Computed values

When the Sb_Ga defect in ordered Ga₀.₂₅Al₀.₇₅P (space group P4̄3m) (ordered alloy) is calculated with DD-RSH-CAM (remark: a charge may not be stable), the ε(0/-1) − Ev is 2.40 eV and the Ec − ε(0/-1) is 0.07 eV.
We ran DFT-r2SCAN on an O atom (bonded to 1 Ga and 3 Zn; 2.83 Å from the defect) at an O vacancy holding two H (charge +2; as one H on metal and a hydroxyl; the missing O was bonded to 1 Ga and 3 Zn; nearest metals Ga at 1.7 Å, Zn at 2.1 Å, Zn at 2.3 Å, Zn at 2.9 Å and Ga at 3.4 Å) in amorphous Ga-Zn oxide (Ga:Zn = 1:2) (remark: not checked against measurements; a learned potential made the glass; without the cell's charged background, about 0.2 eV higher per unit of positive charge; with the core hole its sign may differ) and found that its initial-state O 1s core-level binding energy shift relative to the O average in the defect-free film is 1.05 eV and its initial-state O 1s core-level binding energy shift relative to the same atom in the defect-free structure is 0.47 eV.
When aluminum-assisted abstraction MoOCl₄* + Al* → MoOCl₃* + AlCl* on Mo(321) precovered with 5.4 Al per nm² (lateral cell area: 1.11 nm²) is calculated with RPBE//rev-vdW-DF2 (remark: the clean surface's value is doubtful; only an estimate, as no saddle converged), the transition-state destabilisation relative to the clean surface, both energies referenced to the gas (positive = less stable) is 2.56 eV.
When the Tc_Al defect in alpha-Al₂O₃ (charge -1, spin 1/2, about C3 symmetry, nucleus: O with 4 Al at 1.83 to 2.01 Å, 4.4 Å from the atom with the most spin, mean of 3 alike) is calculated with PBEsol on HSE06 geometries, the isotropic hyperfine interaction with the oxygen-17 nucleus is -1.72 MHz, the ¹⁷O dipolar hyperfine coupling T (A∥ = a_iso + 2T) is -0.32 MHz, the ¹⁷O nuclear quadrupole coupling e²Qq/h is 2.02 MHz and the integrated spin magnetization in the atom's Voronoi volume is 0.001 electrons.
We ran r2SCAN with semicore states on an In atom (bonded to 5 O at 2.06 to 2.20 Å) in amorphous In2O3 (defect-free, quenched sample 6) (remark: such values missed their lab check, which had only other elements; a learned potential made the glass) and found that its quadrupole coupling constant C_Q of ¹¹⁵In is 208 MHz.
When a Si₂Ge-back-bonded Ge dangling bond near the interface of SiO₂ with strain-free Si₀.₇₅Ge₀.₂₅(001) (0.9 Å into the Si0.75Ge0.25 from interface 1, total charge 0, reaction: Ge• + HCl → Ge-Cl + H) is calculated with DFT-HSE06 (remark: one path at one site in one model; the released atom ends up bonded, not free; an end point may not be fully relaxed; the path dips below its end; the products have a lower arrangement; not checked against measurements), the EFS − E(DB⁰) − E(HCl, gas) is 0.85 eV.
When La on Ta's site in Ta4N5 (space group I4/m) is calculated with optB86b-vdW on r2SCAN geometries (remark: not checked against measurements), the heat of solution of lanthanum (references: bulk La and bulk Ta) is 2.52 eV.
We ran r2SCAN-D4//ωB97X-D3(BJ) on the gas-phase dissociative ionization e⁻ + Ti(GeH3)(NMe2)3 → Ti(NMe2)3 + GeH3⁺ + 2 e⁻ (remark: not checked against measurements) and found that its thermochemical threshold at 0 K is 10.70 eV.
We ran r2SCAN with semicore states on a Ga atom (bonded to 5 O at 1.86 to 2.08 Å) in amorphous In-Ga mixed oxide with a molar In-to-Ga ratio of 1:1 (melt-quench model no. 8, without defects) (remark: such values missed their lab check; a learned potential made the glass) and found that its ⁷¹Ga NMR quadrupolar coupling parameter C_Q is -21.3 MHz.
We ran LAK on r2SCAN geometries on an In atom (bonded to 5 O at 2.11 to 2.23 Å) in amorphous In-Zn mixed oxide with a molar In-to-Zn ratio of 2:1 (melt-quench model no. 3, without defects) (remark: such values missed their lab check, which had only other elements; a learned potential made the glass) and found that its quadrupole coupling constant C_Q of ¹¹⁵In is 260 MHz.
We ran PBEsol at r2SCAN's lattice on the (N_O + La_Hf) complex in ordered Hf₀.₅Zr₀.₅O₂ (space group Pc) (polar orthorhombic phase, Hf and Zr in alternate (001) planes, charge +2, at a 4-fold site of O, C1 symmetry, local vibrational mode: the highest of 2) (remark: its lab check passed, but had no case like this) and found that its harm. freq. is 956 cm-1.
When the (V_Ga + Se_As) complex in ZB GaAs (charge -1, spin 1/2, about Cs symmetry, nucleus: As with 3 Ga at 2.43 to 2.47 Å, with the most spin, mean of 2 alike) is calculated with r2SCAN on HSE06 geometries (remark: probably depends on the cell's size; the isotropic part lacks core polarization; in a test radical the isotropic part was over 25% off the all-electron value), the ⁷⁵As isotropic hyperfine coupling constant a_iso is 347 MHz and the ⁷⁵As anisotropic hyperfine constant b (A∥ = a + 2b) is 80.2 MHz.
We ran r2SCAN+rVV10//rev-vdW-DF2 on chd adsorbed on Al/Ru-terminated RuAl(110) (chd: 1,3-cyclohexadiene) (remark: the same calculation in rev-vdW-DF2 missed its lab check on binding energies; the slab's lower magnetic state isn't used) and found that its harmonic Gibbs free energy of adsorption at 10 Pa and 200 °C is -0.97 eV, its harmonic Gibbs free energy of adsorption at 10 Pa and 300 °C is -0.69 eV and its harmonic Gibbs free energy of adsorption at 10 Pa and 400 °C is -0.42 eV.
We ran DFT-HSE06 on an O atom (bonded to 2 Si at 1.64 to 1.75 Å with an angle of 106°; 3.0 Å from the defect's centre; 2.1 Å into the amorphous SiO2 from the interface) at interstitial H (charge -1; 1.2 Å into the amorphous SiO2 from the interface) in a stack of SiO2 on 4H-SiC(1-100) (remark: one small model of the interface; its carriers may lie in a trap of the stack's own; atoms move off their sites; the H stays a proton, with its electrons on the stack's own atoms) and found that its ground-state intrinsic atomic orbital (IAO) charge on the oxygen atom is -0.91 e.
We ran HSE06 ΔSCF on r2SCAN+rVV10 geometries on a surface Cu atom (bonded to 2 H and O, and to B of the adsorbate; 0.5 Å below the adsorbate-free surface's top heavy atom) beside reacted B2H6 (rearranged) on bare Cu2O(111) (coverage 0.81 per nm²) (remark: its lab check passed, but had no case like this; another termination may be more stable; the surface is metastable, as it has a lower form; includes a rearrangement of the slab; its calibration, in a metal, may not carry over; other products may be lower; less sure for a transition metal in a compound) and found that its Cu 2p3/2 core-level binding energy (CLBE, from the surface's pre-adsorption vacuum level, aligned to one measured peak) is 937.94 eV.
When the V_Se defect in zincblende ZnSe (total magnetic moment 0 μB for q = +2 and 1 μB for q = +1) is calculated with r2SCAN + one-dimensional multiphonon theory with HSE06 coupling (remark: one charge is never the lowest (negative U); one vibration describes it poorly; such values missed their lab check badly, and real capture can be far faster), the direct MPE hole capture cross section at room temperature (initial charge +1) is 1e-18 cm².